Simulation summary

Calculations on Cs2HfMo3O12 (C2/c, no. 15) with r2SCAN yield an energy above hull of 0.0 meV/atom, a cohesive energy of 5.75 eV/atom, a density of 4.35 g/cm³ and a formation energy with spin-orbit coupling of -2.491 eV/atom.
Calculations on Ba6Rh5O15 (R32) with r2SCAN yield an electron density of states mass of 9.5 m_e, an effective density of conduction states at 300 K of 7.3e+20 per cm³, a distance to the next conduction band of its spin of 0.00 eV, a hole mass of 9.0 m_e, a hole density of states mass of 6.0 m_e and an effective density of valence states at 300 K of 3.7e+20 per cm³.
Calculations on Rh3Ga4 (R-3m) with r2SCAN yield a mean Bader charge (Rh) of -0.77 e and a mean Bader charge (Ga) of 0.58 e.
With HSE06, we obtain for Na3UI2Br6 (C2/m, no. 12) a calculated least direct gap of 1.61 eV.
Calculations on V3O6(AsO4) (P-4m2, no. 115) with r2SCAN+rVV10 yield a nearest neighbours (V–O) of 1.58 Å and a nearest neighbours (As–O) of 1.69 Å.
Calculations on Rh2WIn (P4/mmm, no. 123) with r2SCAN yield a nearest neighbours (Rh–W) of 2.70 Å and a nearest neighbours (Rh–In) of 2.84 Å.
With r2SCAN+rVV10, we obtain for InAlSe2 (P-1, no. 2) a hole mass (at 21° from b) of 0.23 m_e, a hole mass (at 9° from a) of 0.31 m_e and a hole mass (at 6° from the normal to the ab plane) of 1.9 m_e.
Calculations on Ba2Ga (I4/mmm, no. 139) with r2SCAN+rVV10 yield a reflectance (450 nm) of 48 %, a reflectance (550 nm) of 56 %, a reflectance (633 nm) of 53 % and a reflectance (650 nm) of 53 %.